Calculated properties

We ran PBEsol on rescaled r²SCAN geometries on a free-standing 0.81 nm diameter [100] nanowire of Al3Hf [I4/mmm] (D022 structure, 12 atoms per repeat, as Al9Hf3) (remark: not checked against measurements) and found that its energy per atom relative to the bulk crystal at 0 K is 1.132 eV atom⁻¹ and its (E − E_bulk)/A at 0 K (A the nominal surface area) is 2.18 J m-2.